DFT results

[r2SCAN meta-GGA] orthorhombic ScHf₂CuAu₂Zn₃ (space group Amm2): 3d orbital population per Sc atom (occupied states) = 2.0, band center ε_3d − EF of occupied Sc states = -2.07 eV, 5d orbital population per Hf atom (occupied states) = 3.4, band center ε_5d − EF of occupied Hf states = -2.51 eV, 3d orbital population per Cu atom (occupied states) = 9.7, band center ε_3d − EF of occupied Cu states = -3.32 eV